First-principles data

## CaMgNbN3 (space group C2)
optB88-vdW results
remark: doubtful: the cell and its end members may not have kept one structure
ΔH_mix relative to Ca2NbN3 (C2/c) and Mg2NbN3 (C2/c): 58.79 meV/atom

## Hf2Zr3C5 (space group C2/m), (100) surface, 9.5 Å film
HSE06 results
theoretical energy band gap: 0.00 eV

## GaAgCa2N(010) slab (space group P2_1/m, #11), film thickness 7.2 Å
BEEF-vdW results
density of states within about 0.2 eV of the Fermi energy: 0.356 states/eV per atom

## Zn3Zr12Hf (space group P4/mmm, #123), neutral carbon interstitial (C_i), supercell of 32 atoms
WC results
density of states within about 0.4 eV of the Fermi energy: 1.023 states/eV per atom